Computed values

According to r2SCAN+rVV10 on rev-vdW-DF2 geometries, one Cs atom on free-standing monolayer 1H-NbS2 with one S vacancy in the upper face (remark: this method missed its lab check; noisy, as this method makes the sheet falsely magnetic) has an energy at the penetration transition state, referenced to the free atom of 4.40 eV and a ΔE_TS for passing through the sheet (ref. adatom on pristine sheet) of 8.27 eV.
At the B2GP-PLYP-D3(BJ)//ωB97X-D3(BJ) level, the removal of one chlorine atom from an isolated AsClBr molecule to leave AsBr (remark: not checked against measurements) shows a bond strength (BDE, 0 K) of 3.07 eV.
At the r²SCAN level, an In atom (bonded to 6 O; 3.87 Å from the defect) at interstitial H (charge -1; as a hydroxyl; nearest metals Ga at 2.4 Å, In at 2.6 Å, Zn at 2.7 Å, In at 2.7 Å and In at 2.9 Å) in a-In–Ga–Zn–O with cation ratio In:Ga:Zn = 3:1:2 (remark: such values missed their lab check, which had only other elements; a learned potential made the glass; metals trap two of the electrons, and in HSE06 such forms are almost never as stable as charge +1; includes a lasting rearrangement of the glass) shows a QCC C_Q for In-115 of -196 MHz and a quadrupole asymmetry parameter η of 0.53.
According to r2SCAN+rVV10 on rev-vdW-DF2 geometries, an ordered monolayer of the phosphonic acid C8H19O3P (R-PO(OH)2 → RPO3H* + ½ H2, R = octyl) on unmodified iridium (111) (Γ = 4.49 molecules nm⁻², 2/cell) (remark: this kind of calculation missed its lab check; such changes were mostly too negative) has a change in work function after coating (Δφ) of -2.39 eV.
According to HSE06 on r2SCAN geometries, an In atom (with a share of the trapped electrons; neighbours O at 2.13, 2.16, 2.17 and 2.39 Å; nearest metal Zn at 2.88 Å; 1.91 Å from the defect) at an O vacancy (charge 0; the missing O was bonded to 2 In and 2 Zn; nearest metals Zn at 1.6 Å, In at 1.9 Å, In at 2.2 Å, Zn at 2.4 Å and In at 3.5 Å) in a-In–Ga–Zn–O with cation ratio In:Ga:Zn = 2:1:1 (remark: such values missed their lab check, which had only other elements; a learned potential made the glass) has a QCC C_Q for In-115 of 294 MHz and a quadrupole asymmetry parameter η of 0.29.
According to TASK on r2SCAN geometries, heavily gallium-doped InAs (F-43m, 1.1×10²¹ dopant atoms/cm³ on 6.25% of the indium sites) (ordered doping with neutral centers, lattice parameters constrained to undoped r2SCAN+rVV10 values, excluding spin-orbit coupling) (remark: not checked against measurements) has a host-band free-carrier count per dopant of 0.00.
According to r2SCAN on r2SCAN+rVV10 geometries, a Pca2_1 HfO2 (111) slab in vacuum (5 cation layers) (polar c axis, +3% in-plane biaxial strain, 1 OH⁻ on the P+ face and 1 H⁺ on the P− face per 48 Å²) (remark: not checked against measurements) has a specific surface energy (mean of both faces, relative to the equally strained crystal and free H2O at 0 K) of 1.20 J/m^2, an energy relative to the bulk monoclinic (P21/c) phase without strain and free H2O at 0 K of 473.1 meV per cation, an E_rel of the parent bulk at equal strain (ref. unstrained bulk m-phase, P21/c) of 116.9 meV per cation and a H2O uptake energy of the bare film, normalised to the number of charge pairs placed on its faces (negative if favourable) of -2.085 eV.
At the rev-vdW-DF2 level, decomposition of surface-bound cyclo[C(C(C)(CH2))CHCHCCHCH] to adsorbed cyclo[C(C(C)(CH))CHCHCCHCH] and adsorbed H over Ru(10-11) (remark: not checked against measurements) shows an energy change of the surface reaction, each species adsorbed on its own of -0.03 eV.
At the HSE06 ΔSCF level, a Si atom (bonded to 1 O at 1.68 Å and 3 Si at 2.34 to 2.40 Å; 2.0 Å from the defect's centre; 2.7 Å into the Si from the interface) at a regular Si-Si bond with added Cl (charge +1; 1.5 Å into the Si from the interface) in a stack of SiO2 on Si(001) (model 2) (remark: atoms' shifts narrowly missed their lab check; one small model of the interface; the named bond stays whole, and another breaks; the frozen core made Si's shifts 12% too large in test molecules) shows a Si 2p chemical shift relative to the same atom in the absence of the defect of 0.56 eV.
According to r²SCAN, an O atom (neighbours Ga at 1.92 Å (which has 4 O), In at 2.15 Å (5 O), Ga at 2.18 Å (5 O), In at 2.19 Å (5 O); 2.5 Å from the defect) at an O vacancy (charge +2; the missing O was bonded to 1 In and 2 Ga; nearest metals In at 2.2 Å, Ga at 2.7 Å, Ga at 2.8 Å, In at 3.3 Å and Ga at 3.5 Å) in a-In–Ga–Zn–O with cation ratio In:Ga:Zn = 1:4:1 (remark: such values missed their lab check; a learned potential made the glass; the sign means little, as η is near 1) has a ¹⁷O NMR quadrupolar coupling parameter C_Q of -3.56 MHz and a quadrupole asymmetry parameter η of 0.92.
According to GGA-PBEsol, the band of the bend of NH bonded to two Si (the 3rd highest in wavenumber of 3 such; one mode per cell) on amorphous Si3N4 with 4.3 NH2 and 4.3 NH per nm² (1.2 nm² cell) (remark: such values missed their lab check in r2SCAN+rVV10; one small patch, and a learned potential made the glass) has a vibrational frequency in the harmonic approximation of 950 cm^-1.
At the LDA on r2SCAN geometries level, 1/2[1-10](111) slip in AuCu3 in #221 (slip between atomic layers 2.12 Å apart, 2% in-plane biaxial tension) (remark: not checked against measurements) shows an unstable stacking fault energy γ_usf with relaxation only normal to the slip plane of 653 mJ/m² and a GSFE at full slip (normal relaxation only) of 173 mJ/m².
At the r2SCAN on r2SCAN+rVV10 geometries level, reacted Si2H6 (split into 2 × SiH3 (on W)) on W(110) (clean surface) (coverage 0.88 × 10¹⁴ cm⁻²) (remark: other products may be lower) shows an adsorbate-modified work function of 4.54 eV.
According to LDA, anatase-type TiO2 with Te occupying 3 of the Ti sites in 8 formula units (single SQS, zero stress, space group P1, ideal anatase axes with a ≤ b, single domain at 0 K and constant strain) (remark: the same calculation in r2SCAN+rVV10 missed its lab check; the anatase cell is partly reconstructed; the cell is polar, so this may be a frozen ferroelectric's response) has a lowest principal value of the static dielectric constant κ of 20.8, a middle principal value of the diagonalised static permittivity tensor of 27.9 and a max. principal static k-value of 44.6.
At the LC-ωPBE-D3(BJ)/SMD//B3LYP-D4 level, the SiH2(OH)–OSiH3 + H3PO4 reaction in water (Si–O cleavage, cluster model of hydrogen silsesquioxane) (with 3 extra explicit water molecules and 1 M etchant, via an associative route other than the lowest route identified) (remark: this method missed its lab check) shows a Δ‡G at 25 °C (greatest increase from the reactants or any preceding local minimum) of 66.7 kJ mol⁻¹.
According to HSE06 (relaxed in HSE06), oxygen vacancy (V_O) in amorphous indium zinc oxide with In:Zn = 1:3 (averaged over samples) (remark: a learned potential made the glass; not checked against measurements) has an activation energy for long-range migration out of the deepest trap site, charge +2 of 1.35 eV.